First-principles data

[r2SCAN-D4//ωB97X-D3(BJ)] gas-phase ion-pair formation e⁻ + c-C6H12 → C6H11⁺ (SMILES [CH]1CCCCC1) + H⁻ + e⁻, parent molecule: cyclohexane (remark: not checked against measurements): thermochemical threshold energy at 0 K = 10.32 eV
[PBEsol] O diffusion along the Σ5 (210)[001] symmetric tilt grain boundary in fcc Rh (remark: the same calculation in r2SCAN missed its lab check): activation energy including any defect formation (along [001]) = 0.89 eV, activation energy including any defect formation (along [1-20]) = 1.14 eV, activation energy in the easiest direction minus the bulk's = -0.59 eV, activation energy in the easiest direction minus the bulk's, plus the segregation energy = -2.24 eV
[PW6B95-D3(BJ)//ωB97X-D3(BJ)] the gas-phase reaction Mo(MeCp)(CO)2(NO) + Si(NH2)4 → Mo(NH2)(CO)2(NO) + Si(NH2)3(cyclo[C(CH3)CHCHCHCH]), second reactant: a molecular model of an amino group; surface modeled: silicon nitride (remark: not checked against measurements; another of the model's groups binds in the highest saddle, which may lie too low): transition-state enthalpy at 298 K (relative to the separated reactants, singlet path, step 2 of 2) = 146.9 kJ/mol
[ωB97X-D3(BJ)] gaseous SiH2(NHMe2), name: (dimethylamine)dihydridosilicon: Si-H distance (center to ligand) = 1.529 Å, Si-N distance = 2.005 Å, H-Si-H angle = 94 degrees, H-Si-N angle = 89 degrees
[rev-vdW-DF2] Al(CH3)2F(ads) on NiAl(110) with Al/Ni termination (remark: this method missed its lab check): adsorption energy (negative if bound) = -1.28 eV, formation energy (against Al(s), CH4(g), HF(g) and H2(g)) = -1.37 eV
[PBEsol + Boltzmann transport with a constant mean free path] SrNi2Al9 in P6/mmm, no. 191, r2SCAN structure (remark: the same calculation in r2SCAN missed its lab check; the mean Hall coefficient's sign depends on the scattering that is assumed): ordinary weak-field Hall coefficient at 295 K (negative if electron-like) (field along a) = -1.22 ×10⁻¹⁰ m³/C, ordinary weak-field Hall coefficient at 295 K (negative if electron-like) (field along c) = -1.30 ×10⁻¹⁰ m³/C, ordinary weak-field Hall coefficient at 295 K (negative if electron-like) (averaged over directions) = -1.25 ×10⁻¹⁰ m³/C
[r2SCAN-D4//ωB97X-D3(BJ)] reaction CH3(g) + e⁻ → CH2⁺(g) + H(g) + 2e⁻ (remark: not checked against measurements): thermochemical threshold energy at 0 K = 15.22 eV
[r2SCAN with semicore states] amorphous InGaZnO4 cooled from the melt at 3 K/ps, O atom (bonded to 3 In and 1 Zn at 1.99 to 2.36 Å), defect-free, quenched sample 3 (remark: such values missed their lab check; a learned potential made the glass): quadrupole coupling C_Q of ¹⁷O = 3.18 MHz
[r2SCAN+rVV10] rock salt AlN with Sc on 29.2% of the cation sites, stress-free, one quasi-random Al34Sc14N48 cell: effective coordination number of Al = 5.9, mean bond length of Al = 2.060 Å, effective coordination number of Sc = 5.9, mean bond length of Sc = 2.158 Å, effective coordination number of N = 5.8, mean bond length of N = 2.084 Å
[CCSD(T) with measured sublimation enthalpies] reaction MoO2I2(g) + 3/2 N2H4(g) → Mo(s) + 3/2 N2(g) + 2 H2O(g) + 2 HI(g): reaction enthalpy at 298 K = -2.01 eV
[HSE06] wurtzite GaN with In on 50% of the cation sites, stress-free, one quasi-random Ga24In24N48 cell, single domain (remark: the same calculation in r2SCAN+rVV10 missed its lab check): piezoelectric constant d33 = 4.9 pm/V, piezoelectric constant d31 = -2.4 pm/V, piezoelectric constant d15 = -4.7 pm/V, piezoelectric constant d33,f of a clamped film (along c) = 3.34 pm/V
[DLPNO-CCSD(T)/CBS//B3LYP-D4 plus ωB97M-V/SMD solvation with no outer waters and a literature proton hydration energy] acid ionization [Sb(H3SiO4)(OH)2(H2O)](aq) ⇌ H⁺(aq) + [Sb(H2SiO4)(OH)2(H2O)]⁻(aq), ligand, in any protonation state: silicate (remark: the same calculation in ωB97M-V/SMD missed its lab check; the method's mean absolute error on like measurements is 4.4 log units): pKa at 25 °C = 13.3
[rev-vdW-DF2] hydroxylated α-Al2O3(0001) surface with 5.1 terminal and 5.1 bridging OH groups per nm², band of the bend of OH bonded to Al (mixed with the antisymmetric Al-O stretch of OH bonded to three Al; bend of OH bonded to three Al; 7 modes per cell), 1.4 nm² cell (remark: such values missed their lab check in r2SCAN+rVV10): harmonic wavenumber (intensity-weighted mean) = 672 cm-1
[r2SCAN+rVV10//rev-vdW-DF2] reaction Ru(dmbd)(CO)3* + O* → Ru(CO)3* + CH3C(CH2)C(CH2)(CH3)O* on Ru(0001), dmbd: 2,3-dimethylbutadiene (remark: the same calculation in rev-vdW-DF2 missed its lab check; a ligand is bound by another atom than usual; only an estimate, as no saddle converged): activation barrier from the separately adsorbed reactants = 2.40 eV
[RPBE//rev-vdW-DF2] Ir(CH2CHCH2)3(g) + 9 HCOOH(g) → Ir(s) + 18 CO(g) + (33/2) H2(g) (remark: this method missed its lab check, putting depositions too far uphill): electronic reaction energy = 17.95 eV, reaction free energy with each gas at 1 bar (200 °C) = -2.24 eV, reaction free energy with each gas at 1 bar (300 °C) = -5.58 eV, reaction free energy with each gas at 1 bar (400 °C) = -8.96 eV
[transition-state theory on optB88-vdW//r2SCAN+rVV10] a-SiO2 slab with 4.1 surface OH per nm², reaction [C4H10O2Si]H* + Ru(EtCp)2 → [C4H10O2Si]Ru(EtCp)* + EtCpH (Ru(EtCp)2 = bis(ethylcyclopentadienyl)ruthenium) at a full inhibitor layer of butyltrihydroxysilane (bound by Si(nBu)(OH)3 + H* → SiC4H11O2* + H2O; 2.8 per nm²), 1.45 nm² cell, gas at 10 Pa (remark: not checked against measurements; one patch of a glass that a learned potential made; the slab has a lower form; with estimated vibrations): log10 of the net rate per site in s⁻¹, ignoring competing reactions (150 °C) = -14.8, log10 of the net rate per site in s⁻¹, ignoring competing reactions (250 °C) = -12.9, log10 of the net rate per site in s⁻¹, ignoring competing reactions (350 °C) = -10.7
[DD-PBE0 on r2SCAN geometries] amorphous Hf2Si2O5N2 with one added Ru atom, mean over cells' lowest sites (remark: not checked against measurements; a learned potential made the glass): transition level above valence band (+4/+3) = 0.90 eV, transition level above valence band (+3/+2) = 1.62 eV, transition level above valence band (+2/+1) = 2.60 eV, transition level above valence band (+1/0) = 2.98 eV, transition level above valence band (0/-1) = 3.55 eV
[r2SCAN] amorphous In-Ga-Zn oxide (In:Ga:Zn = 2:2:1), Ga atom (bonded to 4 O at 1.82 to 1.93 Å), defect-free, quenched sample 2 (remark: such values missed their lab check; a learned potential made the glass): quadrupole coupling C_Q of ⁷¹Ga = -17.3 MHz, field-gradient asymmetry η = 0.45
[RPBE] PdAl in P2_13, no. 198, palladium–aluminum divacancy (remark: the same calculation in r2SCAN missed its lab check on diffusion in compounds): effective formation energy (stoichiometric crystal at 300 °C) = 2.86 eV
[LDA] (101)-oriented TiO2/HfO2 superlattice in the rutile structure, 2 and 1 cation planes in turn, stress-free, space group P21/c, the ideal rutile cell's axes, single domain at 0 K and fixed strain (remark: the same calculation in r2SCAN+rVV10 missed its lab check; the rutile cell can't hold a distortion that may lower it; undoped rutile TiO2 comes out much too soft): lowest principal static permittivity = 74.6, middle principal static permittivity = 184, highest principal static permittivity = 229
[r2SCAN + Boltzmann transport with electron-phonon scattering] θ-CuAl2 in I4/mcm, no. 140 (remark: this method missed its lab check): phonon-limited resistivity at 295 K (along a) = 5.51 μΩ cm, phonon-limited resistivity at 295 K (along c) = 5.27 μΩ cm, phonon-limited resistivity at 295 K (from the conductivity's mean over directions) = 5.43 μΩ cm, electron mean free path at 295 K, as ρλ over the phonon-limited resistivity = 14.5 nm
[rev-vdW-DF2] cleavage of chlorine from surface-bound SiBr2Cl2, with SiBr2Cl and Cl both staying adsorbed, on Mo5Si3(110) terminated by silicon (remark: this method missed its lab check): activation barrier from the adsorbed reactant = 0.46 eV, energy of the transition state relative to the gas-phase reactant = 0.00 eV
[r2SCAN + Boltzmann transport with a constant mean free path] SrAu3In3 in Pmmn, no. 59, r2SCAN structure, axes a < b < c (remark: this method missed its lab check; a component's sign depends on the scattering that is assumed): ordinary weak-field Hall coefficient at 295 K (negative if electron-like) (field along a) = 1.12 ×10⁻¹⁰ m³/C, ordinary weak-field Hall coefficient at 295 K (negative if electron-like) (field along b) = 2.11 ×10⁻¹⁰ m³/C, ordinary weak-field Hall coefficient at 295 K (negative if electron-like) (field along c) = 1.45 ×10⁻¹⁰ m³/C, ordinary weak-field Hall coefficient at 295 K (negative if electron-like) (averaged over directions) = 1.56 ×10⁻¹⁰ m³/C
[r2SCAN+rVV10 with HSE06 band edges] ordered In0.75Al0.25As in P-43m, no. 215, P(In) center, an ordered alloy (remark: spin-orbit coupling matters here, and is left out): transition level above valence band (+2/+1) = 0.58 eV, transition level below conduction band (+2/+1) = 0.46 eV, transition level above valence band (+1/0) = 0.87 eV, transition level below conduction band (+1/0) = 0.17 eV
[r2SCAN ΔSCF on r2SCAN+rVV10 geometries] bare Si(100), with buckled dimers (p(2×2)), surface Si atom (bonded to 3 Si, and to O of the adsorbate; 0.4 Å below the adsorbate-free surface's top heavy atom) beside intact adsorbed acetone, coverage 0.85 per nm²: core-level Si 2p3/2 binding energy (from the vacuum level of the adsorbate-free surface, calibrated to one measured line) = 104.63 eV, core-level Si 2p3/2 binding-energy shift (relative to the substrate's own line) = 0.39 eV, initial-state part of the Si 2p3/2 shift (relative to the substrate's own line) = 0.15 eV, final-state (screening) part of the Si 2p3/2 shift (relative to the substrate's own line) = 0.24 eV
[r2SCAN] Al in Fm-3m, no. 225, in uniaxial strain normal to (111), lateral lattice held (remark: past the first instability in r2SCAN): lowest phonon frequency (over a small supercell's wavevectors without the translations, negative if imaginary, at 18% tensile strain) = -1.05 THz
[r2SCAN] bixbyite In2O3 in Ia-3, interstitial O next to interstitial O, charge 0, C1 symmetry, atom: one of the defect's two O, with 1 O and 2 In as neighbours: single-atom (Einstein) wavenumber (stiffest axis, with all other atoms held) = 689 cm-1, single-atom (Einstein) wavenumber (middle axis, with all other atoms held) = 505 cm-1, single-atom (Einstein) wavenumber (softest axis, with all other atoms held) = 221 cm-1
[scalar-relativistic Hartree-Fock] two-atom system of uncharged C and W in free space, lowest electronic state found, relative to the separate atoms (remark: not checked against measurements): interaction energy (0.2 Å apart) = 7056.2 eV, interaction energy (0.25 Å apart) = 4297.5 eV, interaction energy (0.3 Å apart) = 2803.5 eV, interaction energy (0.35 Å apart) = 1894.8 eV, interaction energy (0.4 Å apart) = 1312.1 eV, interaction energy (0.45 Å apart) = 932.4 eV
[binary-encounter-Bethe (BEB) theory on Hartree-Fock orbitals with an ωB97M-V threshold] gaseous IrCl(CO)2, name: dicarbonylchloroiridium (remark: not checked against measurements; Hartree-Fock's electronic state may differ from DFT's): total electron-impact ionization cross section at 70 eV = 12.9 Å², total electron-impact ionization cross section at 100 eV = 13.0 Å², total electron-impact ionization cross section at 200 eV = 10.8 Å², total electron-impact ionization cross section at 500 eV = 6.57 Å², total electron-impact ionization cross section at 1000 eV = 4.05 Å²
[r2SCAN] sandwich of non-crystalline Al2O3 between molybdenum (110) slabs enriched in oxygen by 6.2 atoms per nm², added Nb atom (bonded to 5 O at 2.02 to 2.15 Å and 1 Mo at 3.13 Å; 2.1 Å into the amorphous Al2O3 from the electrode's outer plane) at Nb on Al's site (2.1 Å into the amorphous Al2O3 from the electrode's outer plane) in a stack (remark: one small model of the interface; the stack has a lower, rebuilt form): Bader charge of Nb (ground state) = 2.04 e, gain of electrons on the atom with a core hole (in the bands within about 1 eV of the Fermi level) = 0.77
[HISS] monoclinic HfO2 in P21/c, Mo on Hf's site, net spin 0 μB at charge +2 and 1 μB at charge +1 (remark: such values missed their lab check): vertical emission energy if radiative (electron capture at charge +2) = 3.38 eV, vertical photoionization energy (electron release from charge +1) = 5.43 eV
[LDA] HfO2 in the tetragonal P42/nmc phase with 6.25% titanium substitution on the cation sublattice, clamped to the polar phase's (001) plane at -2% biaxial strain, in its own lowest orientation, one quasi-random Hf30Ti2O64 cell (remark: the same calculation in r2SCAN+rVV10 missed its lab check; the tetragonal cell is distorted, and is tetragonal only on average): energy relative to the polar Pca21 film = 43.5 meV per formula unit